Calculated properties

The initial uptake of TiI4 with no inhibitor on clean Ru(0001) compared with amorphous SiO₂ with an OH density of 4.1 nm⁻² (precursor at 10 Pa) was studied in transition-state theory on r2SCAN+rVV10 (no better than guessing on published processes) (remark: this method missed its lab check on sticking probabilities; first steps on ideal surfaces, not a film's selectivity; one patch of a glass that a learned potential made; the slab has a lower form; this approach missed its lab check on selectivity; uptake on Ru(0001) may be too high; uptake on SiO2 may be too low), where its decadic logarithm of the uptake rate ratio r(Ru(0001))/r(SiO₂) at 250 °C equals 2.6, its decadic logarithm of the uptake rate ratio r(Ru(0001))/r(SiO₂) at 400 °C equals 3.3 and its decadic logarithm of the uptake rate ratio r(Ru(0001))/r(SiO₂) at 550 °C equals 3.7.